Simulation summary

Q: What does rev-vdW-DF2 give for bond scission in COH* yielding CO* + H* on hexagonal MoSi2(10-11) terminated by Si atoms (remark: this method missed its lab check)?
A: The activation energy from the adsorbed reactant is 0.77 eV.

Task: estimate the RPBE//rev-vdW-DF2 result for the reaction chd* → cyclo[CH2CHCHCHCHCH]* + H* on Mo(110) precovered with 10.7 H per nm² (1.12 nm² cell, chd: 1,3-cyclohexadiene).
Answer: activation energy from the adsorbed reactant 0.27 eV and difference in gas-referenced transition-state energy between the covered and clean surfaces (covered − clean) 0.42 eV

Q: What does RPBE//rev-vdW-DF2 give for the reaction Rh(EtCp)(chd)* → Rh(cyclo[C(CHCH3)CHCHCHCH])(chd)* + H* on Rh(111) (chd: 1,3-cyclohexadiene) (remark: the reactant is unbound in this method, so this means little)?
A: The activation energy from the adsorbed reactant is 0.55 eV.

Q: What does RPBE//rev-vdW-DF2 give for the formation of CH3CH(CH2)OH* and H* from CH3CH(CH3)OH* on the Ru(0001) slab with EtCp preadsorbed at a surface density of 1.9 nm⁻² (1.59 nm² cell) (remark: the reactant is unbound in this method, so this means little)?
A: The activation energy from the adsorbed reactant is 1.64 eV.

Q: What does RPBE//rev-vdW-DF2 give for the dissociation of adsorbed CH3NCH into adsorbed CH3NC and H on the Al/Ir-terminated IrAl(110) surface?
A: The activation energy from the adsorbed reactant is 1.17 eV.

Q: What does rev-vdW-DF2 give for the dissociation of adsorbed cyclo[CH(SiI)CHCHCHCH] into adsorbed Cp and SiI on Si-terminated RhSi(011) (MnP structure, axes b < a < c) (remark: this method missed its lab check; further bonds break past the saddle)?
A: The activation energy from the adsorbed reactant is 0.69 eV.

Task: estimate the rev-vdW-DF2 result for the reaction Al(N(CH3)2)(C2H5)* → Al(N(CH3)2)* + C2H5* on Al/Sc-terminated Al3Sc(111) (remark: this method missed its lab check).
Answer: activation energy from the adsorbed reactant 1.31 eV

Task: estimate the optB88-vdW//rev-vdW-DF2 result for the reaction CH4* → CH3* + H* on Al/Ni-terminated NiAl(110) precovered with 5.3 CH3 per nm² (0.94 nm² cell) (remark: the same calculation in rev-vdW-DF2 missed its lab check on clean surfaces' barriers).
Answer: activation energy from the adsorbed reactant 1.55 eV, reverse activation energy relative to the separately adsorbed products 0.88 eV, E_TS − E(gas-phase reactant) 1.33 eV and difference in gas-referenced transition-state energy between the covered and clean surfaces (covered − clean) 0.01 eV

Q: What does optB88-vdW//rev-vdW-DF2 give for the reaction Pt(MeCp)(CH3)* → Pt(MeCp)* + CH3* on Si-terminated PtSi(011) (axes b < a < c) (remark: the same calculation in rev-vdW-DF2 missed its lab check)?
A: The activation energy from the adsorbed reactant is 0.23 eV.

Q: What does r²SCAN+rVV10//rev-vdW-DF2 give for H elimination from adsorbed cyclo[CH2CH2CH2CH2CH2CH] to adsorbed cyclo[CH2CH2CH2CH2CHCH] plus adsorbed H on the Al-terminated RuAl(100) surface (remark: the same calculation in rev-vdW-DF2 missed its lab check)?
A: The activation energy from the adsorbed reactant is 1.27 eV.

Q: What does RPBE//rev-vdW-DF2 give for CH3CH2CH(a) → CH3CH2C(a) + H(a) on the Ir(211) facet?
A: The activation energy from the adsorbed reactant is 0.36 eV.

Q: What does rev-vdW-DF2 give for the reaction Si3H8* → SiH3SiH2* + SiH3* on Ni/Si-terminated NiSi(111) (remark: this method missed its lab check)?
A: The activation energy from the adsorbed reactant is 0.53 eV and the E_TS − E(gas-phase reactant) is -0.07 eV.

Q: What does r²SCAN+rVV10//rev-vdW-DF2 give for splitting of chemisorbed Al(C2H5)Br into adsorbed Al(C2H5) and a bromine adatom on Al-terminated Al3Ta(110) (remark: the same calculation in rev-vdW-DF2 missed its lab check; the saddle has no imaginary mode on a rigid slab; the top lies below the separated reactants or products)?
A: The activation energy from the adsorbed reactant is 0.43 eV.

Q: What does rev-vdW-DF2 give for Zn–F bond cleavage in adsorbed ZnF on W(110), leaving Zn* and F* (remark: this method missed its lab check)?
A: The activation energy from the adsorbed reactant is 0.04 eV.

Task: estimate the optB88-vdW//rev-vdW-DF2 result for the reaction TaCp(NH)(CO)* → TaCp(CO)* + NH* on N-terminated ε-TaN(10-11) (remark: the same calculation in rev-vdW-DF2 missed its lab check; the saddle has no imaginary mode on a rigid slab; the barrier may be too low, as DFT didn't follow the whole path).
Answer: activation energy from the adsorbed reactant 0.36 eV

Q: What does rev-vdW-DF2 give for AlCl3* ⟶ AlCl2* + Cl* at the Al-terminated (110) facet of γ-phase TiAl (remark: this method missed its lab check)?
A: The activation energy from the adsorbed reactant is 0.22 eV and the E_TS − E(gas-phase reactant) is -1.78 eV.